lithium magnesium gallium telluride Li2Mg5Ga4Te12 [I-4, No. 82] / r²SCAN / r2SCAN high-frequency relative permittivity 6.28
AlCa2LiMg2N4 [P-1, No. 2] / r²SCAN / r2SCAN high-frequency relative permittivity 4.94
Zr4O6(OH)4·H2O [C2/c, No. 15] / r²SCAN / r2SCAN high-frequency relative permittivity 3.94
CaLaAgHgO4 [P2/m] / r²SCAN / r2SCAN high-frequency relative permittivity 4.28